DFT results

Q: What does r²SCAN give for MgPtZn in No. 74?
A: The nearest-neighbour Zn–Zn distance is 2.48 Å, the Pt–Zn nearest-neighbor distance is 2.56 Å and the Mg–Pt nearest-neighbor distance is 2.92 Å.

Task: estimate the r²SCAN result for La$_2$Zn$_2$In in No. 65.
Answer: nearest-neighbour Zn–Zn distance 2.65 Å, Zn–In nearest-neighbor distance 2.91 Å and La–Zn nearest-neighbor distance 3.17 Å

Q: What does r²SCAN give for SrYNi2Si4 in Amm2?
A: The Ni–Si nearest-neighbor distance is 2.24 Å, the nearest-neighbour Si–Si distance is 2.41 Å, the Y–Si nearest-neighbor distance is 3.04 Å and the Sr–Si nearest-neighbor distance is 3.09 Å.

Q: What does r²SCAN give for TmNi3Ga2 in P6/mmm?
A: The Ni–Ga nearest-neighbor distance is 2.41 Å, the nearest-neighbour Ni–Ni distance is 2.45 Å, the Tm–Ni nearest-neighbor distance is 2.72 Å and the Tm–Ga nearest-neighbor distance is 3.00 Å.

Q: What does r²SCAN give for Hf$_4$InSn in No. 65?
A: The Hf–In nearest-neighbor distance is 3.04 Å and the Hf–Sn nearest-neighbor distance is 3.04 Å.

Task: estimate the r²SCAN result for V$_2$Co$_3$Pt$_4$ in No. 12.
Answer: V–Co nearest-neighbor distance 2.54 Å and Co–Pt nearest-neighbor distance 2.60 Å

Task: estimate the r²SCAN result for SrRhSn in No. 129.
Answer: Rh–Sn nearest-neighbor distance 2.68 Å and Sr–Rh nearest-neighbor distance 3.27 Å

Q: What does r2SCAN+rVV10 give for Cs$_3$Np$_3$ZrSe$_8$ in No. 166?
A: The Zr–Se nearest-neighbor distance is 2.74 Å, the Np–Se nearest-neighbor distance is 2.92 Å and the Cs–Se nearest-neighbor distance is 3.57 Å.

Task: estimate the r²SCAN result for K$_2$NaMgF$_6$ in No. 225.
Answer: Mg–F nearest-neighbor distance 1.95 Å, Na–F nearest-neighbor distance 2.20 Å and K–F nearest-neighbor distance 2.94 Å

Q: What does r²SCAN give for Sc$_2$CrAl$_3$ in No. 194?
A: The Cr–Al nearest-neighbor distance is 2.65 Å and the Sc–Al nearest-neighbor distance is 3.06 Å.

Q: What does r²SCAN give for CaMg2Pd2 in P4/mbm?
A: The Mg–Pd nearest-neighbor distance is 2.76 Å and the Ca–Pd nearest-neighbor distance is 2.95 Å.

Q: What does r2SCAN+rVV10 give for C$_{10}$H$_5$Ag$_2$N$_3$O$_4$ in No. 9?
A: The O–H nearest-neighbor distance is 1.04 Å, the C–H nearest-neighbor distance is 1.08 Å, the C–O nearest-neighbor distance is 1.23 Å, the C–N nearest-neighbor distance is 1.34 Å, the nearest-neighbour C–C distance is 1.38 Å and the Ag–N nearest-neighbor distance is 2.10 Å.

Q: What does r²SCAN give for TaV$_5$Sn$_2$ in No. 115?
A: The nearest-neighbour V–V distance is 2.46 Å, the Ta–V nearest-neighbor distance is 2.56 Å and the V–Sn nearest-neighbor distance is 2.78 Å.

Task: estimate the r²SCAN result for ScNi$_{15}$Ge$_4$ in No. 123.
Answer: Ni–Ge nearest-neighbor distance 2.47 Å, nearest-neighbour Ni–Ni distance 2.48 Å and Sc–Ni nearest-neighbor distance 2.52 Å

Q: What does r2SCAN+U give for Tl$_2$W$_3$MoO$_{12}$ in No. 12?
A: The W–O nearest-neighbor distance is 1.87 Å, the Mo–O nearest-neighbor distance is 1.99 Å and the Tl–O nearest-neighbor distance is 2.75 Å.

Q: What does r²SCAN give for CaSc$_3$S$_4$ in No. 65?
A: The Sc–S nearest-neighbor distance is 2.59 Å and the Ca–S nearest-neighbor distance is 2.71 Å.